First-principles data

* Hf2NbAl (P4/mmm, #123), Nb_Al^{×}, 32-atom cell: rev-vdW-DF2 DOS within ~0.4 eV of EF 0.998 states/eV per atom
* MoRu7Co2 (Cm), neutral Ru vacancy (site 7 of 7), 30-atom cell: GGA-PBEsol DOS within ~0.4 eV of EF 1.073 states/eV per atom
* ScZrN2 (R-3m, #166), O_N, 1 in 14: vdW-DF3-opt1 DOS within ~0.4 eV of EF 0.249 states/eV per atom
* CuNb2Se6, S_Se (site 2 of 3) in a sheet, 1 in 18: r²SCAN DOS within ~0.4 eV of EF 0.347 states/eV per atom
* Mg3Sc3CuGe2 (P31m, #157), Ga_Ge, 1 in 6: HSE06 DOS within ~0.4 eV of EF 0.257 states/eV per atom
* Ga5AlN2As4 (Cm, #8), S_N (site 1 of 2), 1 in 6: HSE06 DOS within ~0.4 eV of EF 0.096 states/eV per atom
* Ta3NbC2N2 (Pmm2, #25): HSE06 DOS within ~0.4 eV of EF 0.393 states/eV per atom
* RuCu3Zn4 (P4/mmm, #123), Ag_Zn, 1 in 16: r2SCAN+SOC DOS within ~0.4 eV of EF 0.336 states/eV per atom
* CoNi2InSb (P-6m2, #187), Sn_In, 1 in 6: HSE06 (remark: doubtful: the cells may be in different spin or electronic states, so their differences needn't come from the stated change) DOS within ~0.4 eV of EF 0.270 states/eV per atom
* NbWMo14 (P4/mmm, #123), Nb_Mo^{×} (site 2 of 5), 32-atom cell: GGA-PBEsol DOS within ~0.4 eV of EF 0.565 states/eV per atom
* theta-tantalum mononitride, H_N, 12.5% H: HSE12 DOS within ~0.4 eV of EF 0.240 states/eV per atom
* Hf2TiS2Se4 (P-3m1, #164), Ti_Hf^{×}, 36-atom cell: rVV10 (remark: doubtful: the average over energy may be far from the value at the Fermi level itself, and can even change the other way) DOS within ~0.4 eV of EF 0.332 states/eV per atom
* Hf4AuGaN2 (P-6m2, #187), Al_Ga, 1 in 4: r2SCAN+rVV10 DOS within ~0.4 eV of EF 0.335 states/eV per atom
* SrAg6As2 (P4/mmm, #123), V_Sr^{×}, 36-atom cell: r2SCAN+SOC DOS within ~0.4 eV of EF 0.321 states/eV per atom
* Mo4Co3 (Cmmm): OFR2 DOS within ~0.4 eV of EF 1.090 states/eV per atom
* Li2NiO6I (R3, #146), Li_I^{×}, 40-atom cell: GGA-PBEsol DOS within ~0.4 eV of EF 0.302 states/eV per atom, spin polarization ratio near the Fermi energy -51.43 %, net magnetic moment of the simulation cell (spin only) 8.004 Bohr magnetons, highest spin magnetic moment among all atomic sites 1.115 Bohr magnetons
* AuCu5Zn2 (Pbam, #55), Ni_Au, 1 in 4: HISS DOS within ~0.4 eV of EF 0.208 states/eV per atom
* Na2MnSnO4 (P2/m, #10): r²SCAN DOS within ~0.4 eV of EF 0.076 states/eV per atom, spin polarization ratio near the Fermi energy 95.79 %, highest spin magnetic moment among all atomic sites 4.384 Bohr magnetons
* IrPd3As8 (R-3, #148), Si_As (next to 1 As and 3 Pd), 1 in 16: HISS DOS within ~0.4 eV of EF 0.271 states/eV per atom
* K3ZrNb2O9 (P-3m1), neutral Zr interstitial, 30-atom cell: r²SCAN DOS within ~0.4 eV of EF 0.221 states/eV per atom
* In5N2PAs2 (Imm2, #44), V_In^{×} (next to 3 N), 30-atom cell: vdW-DF2 DOS within ~0.4 eV of EF 0.346 states/eV per atom
* Ta4InSe4S4 (F-43m, #216): r²SCAN DOS within ~0.4 eV of EF 0.558 states/eV per atom
* Ta3Si (P1, #1), Ti_Ta (4-fold site), 1 in 24: GGA-PBEsol (remark: doubtful: it relaxed to a cell whose proportions differ from the given one's by over 8%) DOS within ~0.4 eV of EF 0.678 states/eV per atom
* Mn3ReO6 (P21/c): r²SCAN (remark: not the ground state; doubtful: the run may have ended in a false, metastable or unconverged electronic or spin state) DOS within ~0.4 eV of EF 0.262 states/eV per atom, spin polarization ratio near the Fermi energy -34.75 %